Simulation summary

Calculations on Bi incorporated on the Ti sublattice in K2HTiF7 [P21/m, #11] (1 of 4 replaced) with r2SCAN+D3(BJ) (remark: doubtful: it relaxed to a cell whose proportions differ from the given one's by over 8%) yield a substitution energy E_sub of 8.18 eV.
Calculations on Sn4C2AsSe [Amm2, #38] with HSE12 yield a calculated E_gap of 0.00 eV.
With r2SCAN, we obtain for Zn substituting for Si (5-fold site) in MgLa2Cu4Si3 [C222] (1 in 9) a DOS within ~0.4 eV of EF of 0.456 states/eV per atom.
Calculations on an AlB2P2As(100) slab [C2, #5] (t_film = 15.4 Å) with HSE06 yield a mean nearest-neighbour (NN) spacing of 2.053 Å, a film thickness (nucleus to nucleus) of 13.94 Å and a shortest interatomic distance d_min of 1.914 Å.